When 2H-NbSe2 in P63/mmc is calculated with rev-vdW-DF2, the DOS within ~0.4 eV of E_F is 0.737 states/eV per atom. When a Na-on-Si substitution in Mn5Si3-type Y5Si3 (8.33% Na doping) is calculated with r²SCAN+D3(BJ)-ATM, the DOS within ~0.4 eV of E_F is 0.657 states/eV per atom. We ran hybrid DFT (HSE06) on a Li-on-Mg substitution in Hf1 Mg1 Zn2 in Fm-3m (1 of 8 replaced) and found that its DOS within ~0.4 eV of E_F is 0.256 states/eV per atom. We ran hybrid DFT (HSE06) on a neutral vacancy on the Ta sublattice (next to 10 Co, 3 Ni and 3 Ta) in Co8 Mo1 Ni1 Ta2 in P3m1 (cell size N_atoms = 36) and found that its DOS within ~0.4 eV of E_F is 0.441 states/eV per atom, its spin polarization around the Fermi energy is -13.10 %, its net spin magnetization integrated over the cell is 46.82 Bohr magnetons and its max. atomic spin moment m_s is 2.234 Bohr magnetons. When Mn substituting for Ni in PtNi3 in P63/mmc (1 in 18) is calculated with HSE12s (remark: doubtful: the cells may be in different spin or electronic states, so their differences needn't come from the stated change), the DOS within ~0.4 eV of E_F is 0.292 states/eV per atom, the spin polarization around the Fermi energy is -45.06 %, the net spin magnetization integrated over the cell is 24.81 Bohr magnetons and the max. atomic spin moment m_s is 4.151 Bohr magnetons. When Co5 Nb1 in F-43m is calculated with DFT (r2SCAN), the DOS within ~0.4 eV of E_F is 1.141 states/eV per atom, the spin polarization around the Fermi energy is -61.14 % and the max. atomic spin moment m_s is 1.728 Bohr magnetons. When Ag1 Co1 Ru6 in P4/mmm is calculated with DFT (LDA), the DOS within ~0.4 eV of E_F is 1.328 states/eV per atom. When a Bi-on-Cd substitution (site 1 of 2) in Cd4 Se5 Sn1 in C2/m (1 of 12 replaced) is calculated with DFT (LDA), the DOS within ~0.4 eV of E_F is 0.105 states/eV per atom. When Mg1 Pd12 Zr3 in P4/mmm is calculated with MS1, the DOS within ~0.4 eV of E_F is 0.436 states/eV per atom. We ran MS-PBEl on N substituting for C in Mn2ZnC in P63/mmc (25% N) and found that its DOS within ~0.4 eV of E_F is 0.433 states/eV per atom, its spin polarization around the Fermi energy is -34.00 %, its net spin magnetization integrated over the cell is 17.81 Bohr magnetons and its max. atomic spin moment m_s is 2.427 Bohr magnetons. When Y substituting for Sr in Ba3Sr2Sb3 in P63/mcm (1 in 12) is calculated with optB88-vdW, the DOS within ~0.4 eV of E_F is 0.450 states/eV per atom. We ran optB88-vdW on Ba2 Ge3 Ni1 Pt4 in P-4m2 and found that its DOS within ~0.4 eV of E_F is 0.755 states/eV per atom. We ran optB88-vdW on a Ge-on-Bi substitution (11-fold site) in a sheet of Bi1 Cu1 (1 of 16 replaced) and found that its DOS within ~0.4 eV of E_F is 0.339 states/eV per atom. When Ca5 Mg1 in P-6m2 is calculated with DFT (PBEsol), the DOS within ~0.4 eV of E_F is 1.230 states/eV per atom. We ran DFT (PBEsol) on a neutral native Ag interstitial in Ag1 Au1 S2 in C2/m (cell size N_atoms = 36) (remark: doubtful: it relaxed to a cell whose proportions differ from the given one's by over 8%) and found that its DOS within ~0.4 eV of E_F is 0.217 states/eV per atom. When a neutral H interstitial in ZrNbTe4 in P-3m1 (24-atom cell) is calculated with DFT (r2SCAN), the DOS within ~0.4 eV of E_F is 0.418 states/eV per atom. When Sc3 Y1 Zn8 in P3m1 is calculated with DFT (r2SCAN), the DOS within ~0.4 eV of E_F is 0.722 states/eV per atom. When a neutral vacancy on the Cu sublattice (next to 7 Ag and 5 Cu) in Ag6 Al1 Cu5 in Amm2 (cell size N_atoms = 36) is calculated with r²SCAN+D3(BJ), the DOS within ~0.4 eV of E_F is 0.295 states/eV per atom. We ran r²SCAN+D3(BJ)-ATM on Cl substituting for S (site 4 of 4) in TaW3S8 in Imm2 (1 in 16) and found that its DOS within ~0.4 eV of E_F is 0.156 states/eV per atom. When a Pt-on-Ru substitution in B2 Ru1 in Pmmn (1 of 8 replaced) is calculated with DFT (r2SCAN), the DOS within ~0.4 eV of E_F is 0.310 states/eV per atom. When Au2 V3 in I4/mmm is calculated with hybrid DFT (HSE06), the DOS within ~0.4 eV of E_F is 0.543 states/eV per atom. We ran DFT (LDA) on Al3 Mo1 Sc4 in Fmmm (remark: doubtful: the average over energy may be far from the value at the Fermi level itself, and can even change the other way) and found that its DOS within ~0.4 eV of E_F is 0.681 states/eV per atom. When a Nb-on-Ga substitution in full-Heusler Co2MnGa (1 of 8 replaced) is calculated with r²SCAN+rVV10, the DOS within ~0.4 eV of E_F is 0.693 states/eV per atom, the spin polarization around the Fermi energy is 8.14 %, the net spin magnetization integrated over the cell is 36.59 Bohr magnetons and the max. atomic spin moment m_s is 3.162 Bohr magnetons. We ran DFT (r2SCAN) on a Ga-on-Ta substitution (site 2 of 2) in 4H(b)-TaSe2 (1 of 12 replaced) and found that its DOS within ~0.4 eV of E_F is 0.512 states/eV per atom. When Fe substituting for Ni in CoNi2CuAl4 in R-3m (1 in 8) is calculated with DFT (r2SCAN), the DOS within ~0.4 eV of E_F is 0.366 states/eV per atom. We ran optB88-vdW on C1 N2 Ti1 Zr2 in P3m1 and found that its DOS within ~0.4 eV of E_F is 0.339 states/eV per atom. When an In-on-Ge substitution (4-fold site) in Ge3 Ir4 Sc1 Sr2 in P-4m2 (1 of 12 replaced) is calculated with DFT (PBEsol), the DOS within ~0.4 eV of E_F is 0.389 states/eV per atom. We ran DFT (r2SCAN) on Cu2 Ir1 Ni5 in Immm and found that its DOS within ~0.4 eV of E_F is 1.083 states/eV per atom, its spin polarization around the Fermi energy is -42.13 % and its max. atomic spin moment m_s is 0.585 Bohr magnetons. We ran AM05 on CaYIr4 in F-43m and found that its DOS within ~0.4 eV of E_F is 0.804 states/eV per atom. When an Au-on-Pd substitution (site 2 of 2) in Ba1 Ge1 Pd3 in Imma (1 of 18 replaced) is calculated with HISS, the DOS within ~0.4 eV of E_F is 0.342 states/eV per atom. We ran r²SCAN-L on a neutral Hf vacancy (site 4 of 4) in Hf8CN7 in P2/m (32-atom cell) and found that its DOS within ~0.4 eV of E_F is 0.245 states/eV per atom. We ran DFT (PBEsol) on Cu3 Ni3 Sn2 in Pm and found that its DOS within ~0.4 eV of E_F is 0.507 states/eV per atom and its enthalpy of mixing ΔH_mix from the Pmmn end members Cu3Sn and Ni3Sn is 1.961 meV/atom.